Calculated properties

[r2SCAN meta-GGA] Sc₂MgAu [P4/mmm]: plasma energy = 3.02 eV, root mean square (RMS) electron velocity on the Fermi surface = 5.18 ×10⁵ m/s, electrical resistivity times electron MFP = 28.7 ×10⁻¹⁶ Ω m², lowest plasma frequency ωp = 1.91 eV, largest intraband plasma frequency = 4.47 eV, electrical resistivity times electron mean free path (ρ·λ) for transport along the best axis = 13.4 ×10⁻¹⁶ Ω m²
[r2SCAN meta-GGA] Ba₂Pd₄CuSn₃ [P4̄m2]: plasma energy = 4.34 eV, root mean square (RMS) electron velocity on the Fermi surface = 5.78 ×10⁵ m/s, electrical resistivity times electron MFP = 15.4 ×10⁻¹⁶ Ω m², lowest plasma frequency ωp = 2.98 eV, largest intraband plasma frequency = 4.88 eV, electrical resistivity times electron mean free path (ρ·λ) for transport along the best axis = 12.1 ×10⁻¹⁶ Ω m²
[r²SCAN+rVV10] Ag₃ZrBr₈ [R3̄m]: plasma energy = 1.01 eV, root mean square (RMS) electron velocity on the Fermi surface = 1.53 ×10⁵ m/s, electrical resistivity times electron MFP = 79.5 ×10⁻¹⁶ Ω m², lowest plasma frequency ωp = 0.71 eV, largest intraband plasma frequency = 1.13 eV, electrical resistivity times electron mean free path (ρ·λ) for transport along the best axis = 64.1 ×10⁻¹⁶ Ω m²
[r2SCAN meta-GGA] YCoP [I4₁md]: plasma energy = 3.11 eV, root mean square (RMS) electron velocity on the Fermi surface = 2.94 ×10⁵ m/s, electrical resistivity times electron MFP = 17.0 ×10⁻¹⁶ Ω m², lowest plasma frequency ωp = 2.94 eV, largest intraband plasma frequency = 3.20 eV, electrical resistivity times electron mean free path (ρ·λ) for transport along the best axis = 15.3 ×10⁻¹⁶ Ω m²
[r²SCAN+rVV10] BaPdAs [P6₃/mmc]: plasma energy = 4.32 eV, root mean square (RMS) electron velocity on the Fermi surface = 5.49 ×10⁵ m/s, electrical resistivity times electron MFP = 17.6 ×10⁻¹⁶ Ω m², lowest plasma frequency ωp = 1.17 eV, largest intraband plasma frequency = 5.23 eV, electrical resistivity times electron mean free path (ρ·λ) for transport along the best axis = 12.4 ×10⁻¹⁶ Ω m²
[r2SCAN meta-GGA] LaYCuAg [F4̄3m]: plasma energy = 4.54 eV, root mean square (RMS) electron velocity on the Fermi surface = 5.55 ×10⁵ m/s, electrical resistivity times electron MFP = 13.9 ×10⁻¹⁶ Ω m²
[r2SCAN meta-GGA] Sc₃Mg₂Pt₃ [P6₃/mcm]: plasma energy = 3.08 eV, root mean square (RMS) electron velocity on the Fermi surface = 3.16 ×10⁵ m/s, electrical resistivity times electron MFP = 18.2 ×10⁻¹⁶ Ω m², lowest plasma frequency ωp = 3.01 eV, largest intraband plasma frequency = 3.12 eV, electrical resistivity times electron mean free path (ρ·λ) for transport along the best axis = 17.7 ×10⁻¹⁶ Ω m²
[r2SCAN meta-GGA] barium monosilicide [Cmcm]: plasma energy = 1.81 eV, root mean square (RMS) electron velocity on the Fermi surface = 3.24 ×10⁵ m/s, electrical resistivity times electron MFP = 52.6 ×10⁻¹⁶ Ω m², lowest plasma frequency ωp = 1.35 eV, largest intraband plasma frequency = 2.12 eV, electrical resistivity times electron mean free path (ρ·λ) for transport along the best axis = 37.8 ×10⁻¹⁶ Ω m²
[r2SCAN meta-GGA] Sc₂MnGe₂ [P4/mbm]: plasma energy = 2.75 eV, root mean square (RMS) electron velocity on the Fermi surface = 3.54 ×10⁵ m/s, electrical resistivity times electron MFP = 25.3 ×10⁻¹⁶ Ω m², lowest plasma frequency ωp = 2.56 eV, largest intraband plasma frequency = 2.83 eV, electrical resistivity times electron mean free path (ρ·λ) for transport along the best axis = 25.2 ×10⁻¹⁶ Ω m²
[r2SCAN meta-GGA] La₂Co₄GaAl [P3̄m1]: plasma energy = 3.81 eV, root mean square (RMS) electron velocity on the Fermi surface = 4.40 ×10⁵ m/s, electrical resistivity times electron MFP = 16.8 ×10⁻¹⁶ Ω m², lowest plasma frequency ωp = 3.26 eV, largest intraband plasma frequency = 4.06 eV, electrical resistivity times electron mean free path (ρ·λ) for transport along the best axis = 15.6 ×10⁻¹⁶ Ω m²
[r²SCAN+rVV10] Ca₆RhBi₂ [P6̄2m]: plasma energy = 1.83 eV, root mean square (RMS) electron velocity on the Fermi surface = 3.90 ×10⁵ m/s, electrical resistivity times electron MFP = 63.1 ×10⁻¹⁶ Ω m², lowest plasma frequency ωp = 0.97 eV, largest intraband plasma frequency = 2.85 eV, electrical resistivity times electron mean free path (ρ·λ) for transport along the best axis = 27.5 ×10⁻¹⁶ Ω m²
[r2SCAN meta-GGA] HfTi₂NiCu₂Al₃ [Amm2]: plasma energy = 2.44 eV, root mean square (RMS) electron velocity on the Fermi surface = 2.91 ×10⁵ m/s, electrical resistivity times electron MFP = 25.5 ×10⁻¹⁶ Ω m², lowest plasma frequency ωp = 1.66 eV, largest intraband plasma frequency = 3.49 eV, electrical resistivity times electron mean free path (ρ·λ) for transport along the best axis = 12.9 ×10⁻¹⁶ Ω m²
[r2SCAN meta-GGA] Ti₆GeTe₂ [P6̄2m]: plasma energy = 1.56 eV, root mean square (RMS) electron velocity on the Fermi surface = 1.51 ×10⁵ m/s, electrical resistivity times electron MFP = 34.8 ×10⁻¹⁶ Ω m², lowest plasma frequency ωp = 1.36 eV, largest intraband plasma frequency = 1.90 eV, electrical resistivity times electron mean free path (ρ·λ) for transport along the best axis = 24.6 ×10⁻¹⁶ Ω m²
[r2SCAN meta-GGA] Ta₃NbW [C2/m]: plasma energy = 6.30 eV, root mean square (RMS) electron velocity on the Fermi surface = 4.99 ×10⁵ m/s, electrical resistivity times electron MFP = 6.68 ×10⁻¹⁶ Ω m², lowest plasma frequency ωp = 6.16 eV, largest intraband plasma frequency = 6.50 eV, electrical resistivity times electron mean free path (ρ·λ) for transport along the best axis = 6.45 ×10⁻¹⁶ Ω m²
[r2SCAN meta-GGA] Hf2FeIr2CuGa2 [P-4m2]: plasma energy = 3.54 eV, root mean square (RMS) electron velocity on the Fermi surface = 3.81 ×10⁵ m/s, electrical resistivity times electron MFP = 16.3 ×10⁻¹⁶ Ω m², lowest plasma frequency ωp = 3.50 eV, largest intraband plasma frequency = 3.55 eV, electrical resistivity times electron mean free path (ρ·λ) for transport along the best axis = 15.9 ×10⁻¹⁶ Ω m²
[r2SCAN meta-GGA] Co₂Ni₃Ir [Cmmm]: plasma energy = 5.10 eV, root mean square (RMS) electron velocity on the Fermi surface = 4.42 ×10⁵ m/s, electrical resistivity times electron MFP = 10.2 ×10⁻¹⁶ Ω m², lowest plasma frequency ωp = 4.89 eV, largest intraband plasma frequency = 5.44 eV, electrical resistivity times electron mean free path (ρ·λ) for transport along the best axis = 9.41 ×10⁻¹⁶ Ω m²
[r2SCAN meta-GGA] skutterudite BaPt₄Ge₁₂: plasma energy = 3.37 eV, root mean square (RMS) electron velocity on the Fermi surface = 4.02 ×10⁵ m/s, electrical resistivity times electron MFP = 19.6 ×10⁻¹⁶ Ω m²
[r2SCAN meta-GGA] Sc₃Hf₃MnSb₂ [P6̄2m]: plasma energy = 1.99 eV, root mean square (RMS) electron velocity on the Fermi surface = 1.92 ×10⁵ m/s, electrical resistivity times electron MFP = 27.2 ×10⁻¹⁶ Ω m², lowest plasma frequency ωp = 1.55 eV, largest intraband plasma frequency = 2.67 eV, electrical resistivity times electron mean free path (ρ·λ) for transport along the best axis = 16.1 ×10⁻¹⁶ Ω m²
[r2SCAN meta-GGA] Sr2Zn3Ga [Fmmm]: plasma energy = 4.31 eV, root mean square (RMS) electron velocity on the Fermi surface = 5.44 ×10⁵ m/s, electrical resistivity times electron MFP = 16.0 ×10⁻¹⁶ Ω m², lowest plasma frequency ωp = 3.20 eV, largest intraband plasma frequency = 4.80 eV, electrical resistivity times electron mean free path (ρ·λ) for transport along the best axis = 13.0 ×10⁻¹⁶ Ω m²
[r2SCAN meta-GGA] Pd₄Te [P4̄2₁c]: plasma energy = 2.67 eV, root mean square (RMS) electron velocity on the Fermi surface = 3.41 ×10⁵ m/s, electrical resistivity times electron MFP = 24.8 ×10⁻¹⁶ Ω m², lowest plasma frequency ωp = 2.40 eV, largest intraband plasma frequency = 2.80 eV, electrical resistivity times electron mean free path (ρ·λ) for transport along the best axis = 22.0 ×10⁻¹⁶ Ω m²
[r2SCAN meta-GGA] Nb3Ru [Cmcm]: plasma energy = 5.36 eV, root mean square (RMS) electron velocity on the Fermi surface = 5.52 ×10⁵ m/s, electrical resistivity times electron MFP = 10.4 ×10⁻¹⁶ Ω m², lowest plasma frequency ωp = 5.17 eV, largest intraband plasma frequency = 5.58 eV, electrical resistivity times electron mean free path (ρ·λ) for transport along the best axis = 10.0 ×10⁻¹⁶ Ω m²
[r2SCAN meta-GGA] delta-Ti₃Hg [Pm3̄m]: plasma energy = 3.12 eV, root mean square (RMS) electron velocity on the Fermi surface = 3.38 ×10⁵ m/s, electrical resistivity times electron MFP = 18.6 ×10⁻¹⁶ Ω m², transport spin polarisation = 44 %
[r2SCAN meta-GGA] Sr₃Pt₃Ga₈ [Immm]: plasma energy = 3.50 eV, root mean square (RMS) electron velocity on the Fermi surface = 6.50 ×10⁵ m/s, electrical resistivity times electron MFP = 27.3 ×10⁻¹⁶ Ω m², lowest plasma frequency ωp = 3.22 eV, largest intraband plasma frequency = 3.92 eV, electrical resistivity times electron mean free path (ρ·λ) for transport along the best axis = 20.0 ×10⁻¹⁶ Ω m²
[r2SCAN meta-GGA] BaIr₂In₂ [I4/mmm]: plasma energy = 4.16 eV, root mean square (RMS) electron velocity on the Fermi surface = 5.87 ×10⁵ m/s, electrical resistivity times electron MFP = 17.5 ×10⁻¹⁶ Ω m², lowest plasma frequency ωp = 3.66 eV, largest intraband plasma frequency = 5.01 eV, electrical resistivity times electron mean free path (ρ·λ) for transport along the best axis = 12.5 ×10⁻¹⁶ Ω m²
[r2SCAN meta-GGA] Zr5Co4Ru [P4/mmm]: plasma energy = 4.16 eV, root mean square (RMS) electron velocity on the Fermi surface = 4.66 ×10⁵ m/s, electrical resistivity times electron MFP = 14.3 ×10⁻¹⁶ Ω m², lowest plasma frequency ωp = 3.51 eV, largest intraband plasma frequency = 4.45 eV, electrical resistivity times electron mean free path (ρ·λ) for transport along the best axis = 12.6 ×10⁻¹⁶ Ω m²
[r2SCAN meta-GGA] VNi₄Pt [F4̄3m]: plasma energy = 3.10 eV, root mean square (RMS) electron velocity on the Fermi surface = 2.76 ×10⁵ m/s, electrical resistivity times electron MFP = 14.5 ×10⁻¹⁶ Ω m², transport spin polarisation = -19 %
[r2SCAN meta-GGA] CaNiCu₂ [R3m]: plasma energy = 5.33 eV, root mean square (RMS) electron velocity on the Fermi surface = 6.61 ×10⁵ m/s, electrical resistivity times electron MFP = 12.1 ×10⁻¹⁶ Ω m², lowest plasma frequency ωp = 3.92 eV, largest intraband plasma frequency = 5.91 eV, electrical resistivity times electron mean free path (ρ·λ) for transport along the best axis = 9.84 ×10⁻¹⁶ Ω m²
[r2SCAN meta-GGA] ZrVSi [I4/mmm]: plasma energy = 3.33 eV, root mean square (RMS) electron velocity on the Fermi surface = 4.06 ×10⁵ m/s, electrical resistivity times electron MFP = 18.9 ×10⁻¹⁶ Ω m², lowest plasma frequency ωp = 2.47 eV, largest intraband plasma frequency = 3.69 eV, electrical resistivity times electron mean free path (ρ·λ) for transport along the best axis = 15.8 ×10⁻¹⁶ Ω m²
[r2SCAN meta-GGA] Sc₄AuAl₃ [P4/mmm]: plasma energy = 3.19 eV, root mean square (RMS) electron velocity on the Fermi surface = 3.71 ×10⁵ m/s, electrical resistivity times electron MFP = 19.4 ×10⁻¹⁶ Ω m², lowest plasma frequency ωp = 2.37 eV, largest intraband plasma frequency = 3.53 eV, electrical resistivity times electron mean free path (ρ·λ) for transport along the best axis = 16.0 ×10⁻¹⁶ Ω m²
[r2SCAN meta-GGA] Y₂Co [C2/m]: plasma energy = 1.96 eV, root mean square (RMS) electron velocity on the Fermi surface = 2.29 ×10⁵ m/s, electrical resistivity times electron MFP = 31.5 ×10⁻¹⁶ Ω m², lowest plasma frequency ωp = 1.72 eV, largest intraband plasma frequency = 2.38 eV, electrical resistivity times electron mean free path (ρ·λ) for transport along the best axis = 23.7 ×10⁻¹⁶ Ω m²
[r2SCAN meta-GGA] TiMn₂GaC₂ [P6₃/mmc]: plasma energy = 3.10 eV, root mean square (RMS) electron velocity on the Fermi surface = 3.08 ×10⁵ m/s, electrical resistivity times electron MFP = 19.0 ×10⁻¹⁶ Ω m², lowest plasma frequency ωp = 1.27 eV, largest intraband plasma frequency = 3.68 eV, electrical resistivity times electron mean free path (ρ·λ) for transport along the best axis = 14.3 ×10⁻¹⁶ Ω m²
[r2SCAN meta-GGA] ThAm₂O₆ [P3̄m1]: plasma energy = 1.85 eV, root mean square (RMS) electron velocity on the Fermi surface = 1.75 ×10⁵ m/s, electrical resistivity times electron MFP = 26.3 ×10⁻¹⁶ Ω m², lowest plasma frequency ωp = 0.49 eV, largest intraband plasma frequency = 2.24 eV, electrical resistivity times electron mean free path (ρ·λ) for transport along the best axis = 18.2 ×10⁻¹⁶ Ω m²